DFT (r2SCAN) run on FrLiZnPo2 (I-4m2), (100) surface, 9.1 Å film finished: specific surface energy = 0.27 J/m²
r2SCAN+rVV10 run on Y4Ge2N (I4/mmm), (001) surface, 7.5 Å film finished: specific surface energy = 1.06 J/m²
DFT (r2SCAN) run on FePd3Cu (Cmcm), (100) surface, 3.9 Å film finished: specific surface energy = 1.80 J/m²
r2SCAN+SOC run on (111) Ti3Te surface (No. 221), 11.8 Å thick film finished: specific surface energy = 1.27 J/m²
DFT (LDA) run on (010) SrSO3 surface (No. 11), 7.9 Å thick film (remark: doubtful: it includes the strain energy of another functional's geometry) finished: specific surface energy = 0.83 J/m²
BEEF-vdW run on MgRuNiGa (F-43m), (110) surface, 10.5 Å film (remark: doubtful: it includes the strain energy of another functional's geometry) finished: specific surface energy = 1.57 J/m²
DFT (r2SCAN) run on (0001) Au surface, 9.8 Å thick film finished: specific surface energy = 0.87 J/m² [observed: Au (Fm-3m): mean surface energy 1.4 J/m² (solid-vapor)]
DFT-PBEsol run on AuCu2Sn3 (R-3), (11-20) surface, 3.6 Å film finished: specific surface energy = 0.74 J/m²